- N vacancy near the interface of SiO2 on Si3N4 (model 2), 1.2 Å into the amorphous Si3N4 from interface 2, at a site bonded to 3 Si: HSE (remark: one site in one model; the defect moves or rebonds away from this site; this method missed its lab check; includes rebonding) mass-weighted atomic displacement on charge capture or emission, ΔQ (+1/-1) 13.9 amu^½ Å
- diamond cubic Si, Zn–Zn complex ($\mathrm{Zn_{Si}}$–$\mathrm{Zn_{Si}}$), net spin 1 μB at charge -1 and 0 μB at charge -2: HISS mass-weighted structural difference ΔQ = (Σ m$_i$ ΔR_i²)^½ between charge states -1 and -2 1.04 amu^½ Å, ΔR$_{max}$ between charge states -1 and -2 0.06 Å